First-principles data

Crystal, Symmetry, Case, Theory, Result
Co4 Hf1 Nb1 Si4, Cmmm, at the lattice parameters of Co4HfZrSi4, hybrid DFT (HSE06), density of states N(E) averaged over approximately EF ± 0.2 eV 0.315 states/eV per atom
TaO, P4/nmm, -, hybrid DFT (HSE06), density of states N(E) averaged over approximately EF ± 0.2 eV 0.486 states/eV per atom; avg. Fermi velocity vF 5.369 10⁵ m/s